Simulation summary

Task: estimate the PBEsol result for tetragonal Gd<sub>3</sub>S<sub>2</sub>F<sub>4</sub> (#139) (under uniaxial strain of +3% in the [001] direction).
Answer: net spin moment 2.27 μB per atom

Task: estimate the r²SCAN+rVV10 result for monoclinic LaYbH<sub>2</sub>O<sub>4</sub> (#6).
Answer: atomic volume 11.6 Å³/atom

Task: estimate the r2SCAN result for monoclinic HfZr<sub>2</sub>PdNi<sub>3</sub>P<sub>4</sub> (#6).
Answer: mass per unit volume 7.659 g/cc, mean nearest-neighbour (NN) spacing 2.387 Å, unit-cell edge length a 6.374 Å, lattice parameter b 3.725 Å, lattice parameter c 7.012 Å and lattice parameter β (conventional cell) 92.24 deg

Q: What does r2SCAN give for monoclinic HfZr<sub>2</sub>CrC<sub>4</sub> (#12)?
A: The formation energy from the elements is -0.70 eV/atom.

Task: estimate the PBEsol result for orthorhombic Zn$_3$HgBeSe$_5$ (#21) (C2 order with 40% unlike pairs) (remark: doubtful: it relaxed to a cell whose proportions differ from the given one's by over 8%).
Answer: configurational energy relative to the ordered Imm2 structure containing 40% unlike pairs 1.763 meV per atom

Task: estimate the PBEsol result for antiperovskite Ba<sub>3</sub>SnO (#221).
Answer: formation energy from the elements -1.45 eV/atom

Task: estimate the PET-OMat-S (machine-learned potential) result for trigonal CuAg<sub>3</sub>Au<sub>3</sub>In<sub>5</sub> (#156).
Answer: bulk elastic modulus 62 GPa

Task: estimate the HSE06 result for tetragonal V<sub>7</sub>Cu (#139).
Answer: density of states within about 0.2 eV of the Fermi energy 0.848 states/eV per atom

Q: What does r2SCAN give for monoclinic Zn<sub>4</sub>Te<sub>2</sub>SSe (#8)?
A: The formation energy from the elements is -0.69 eV/atom.

Q: What does PBEsol give for hexagonal MgZnPb (#194)?
A: The lowest optical phonon frequency at Γ (imaginary shown as negative) is 21.48 1/cm.

Q: What does MACE-MPA-0 (machine-learned potential) give for tetragonal Sc<sub>5</sub>Ga<sub>3</sub> (#123) (remark: doubtful: it relaxed to a cell whose proportions differ from the given one's by over 8%)?
A: The atomic volume is 20.8 Å³/atom.

Task: estimate the rVV10 result for monoclinic C<sub>3</sub>H<sub>3</sub>IN<sub>2</sub>O<sub>3</sub> (#11) (P = 3 GPa).
Answer: lowest optical phonon frequency at Γ (imaginary shown as negative) 51.25 1/cm

Q: What does revTPSS give for wurtzite-stannite Ag<sub>2</sub>HgSnSe<sub>4</sub> (+3% strain along [010], no Poisson relaxation)?
A: The calculated band-gap energy is 0.00 eV.

Task: estimate the r2SCAN result for orthorhombic Y<sub>3</sub>GaO<sub>6</sub> (#36).
Answer: conduction-band effective mass 0.48 mₑ

Task: estimate the r²SCAN+D3(BJ)+SOC result for a 2D slab of USbAsO<sub>6</sub> (isotropic in-plane strain of +1%) (remark: doubtful).
Answer: EA 4.46 eV

Q: What does PET-MAD-S 1.6 (machine-learned potential) give for monoclinic ordered Ga<sub>0.8</sub>Al<sub>0.2</sub>Sb (#8) (remark: without LO-TO splitting)?
A: The maximum zone-center phonon frequency (no LO-TO splitting) is 320 1/cm.

Q: What does PBEsol give for Sc3CuO (Cmcm) (at 4.5 GPa)?
A: The density of states within about 0.2 eV of the Fermi energy is 0.848 states/eV per atom.

Q: What does optPBE-vdW give for Mg2SiTe4 (I-42m) (remark: without LO-TO splitting)?
A: The maximum zone-center phonon frequency (no LO-TO splitting) is 343 1/cm.

Task: estimate the HSE06 result for monoclinic Pb<sub>2</sub>HgSe<sub>2</sub>Cl<sub>2</sub> (#12) (remark: doubtful: it relaxed to a cell whose proportions differ from the given one's by over 8%).
Answer: calculated smallest direct gap 2.894 eV

Task: estimate the r²SCAN+D3(BJ) result for C5H5ClIN (P21/m) (-2.25% uniaxial strain along [001], other dimensions held) (remark: doubtful).
Answer: conduction-band effective mass 2.54 mₑ

Q: What does LDA give for AgTlO2 (R-3m) (+2.4% biaxial strain in the (11-20) plane)?
A: The atomic volume is 16.2 Å³/atom.

Task: estimate the LDA result for rhombohedral KNbO3 (R3m) (-4.5% biaxial strain in the (11-20) plane).
Answer: conduction-band effective mass 0.40 mₑ

Task: estimate the SCAN+rVV10 result for orthorhombic Rh<sub>5</sub>Al<sub>3</sub> (#65).
Answer: density of states within about 0.2 eV of the Fermi energy 0.512 states/eV per atom

Task: estimate the r2SCAN result for orthorhombic W<sub>2</sub>Au<sub>10</sub>Zn<sub>3</sub>Pd (#38).
Answer: first-shell Au bond distance (max.) 3.035 Å